{"compound": "InGaZnO4 (amorphous)", "system": "O atom (bonded to 2 Ga and 1 Zn; 2.81 Å from the defect) at interstitial H (charge -1; as H on metal; nearest metals Zn at 1.6 Å, Ga at 1.7 Å, Zn at 3.0 Å, Zn at 3.2 Å and Ga at 3.3 Å)", "method": "DFT (r2SCAN)", "remark": "such values missed their lab check; a learned potential made the glass; usually not the lowest form at this charge", "¹⁷O quadrupole coupling constant (C_Q) [MHz]": 5.23, "EFG tensor asymmetry": 0.59}